orthorhombic YF3 (space group Pnma), H on F's site, on the 8d site with 3 Y + 8 F neighbours at a mean 2.55 Å
functional: r²SCAN
remark: may be far off, from a poor partition
Bader charge of the H atom in charge state +2: 0.74 e
Bader charge of the H atom in charge state 0: -0.65 e
Bader charge of the H atom in charge state -1: -0.71 e
Bader charge of the H atom in charge state -2: -0.76 e
Bader charge of the H atom in charge state -3: -0.75 e
Bader charge of the H atom in charge state -4: -0.88 e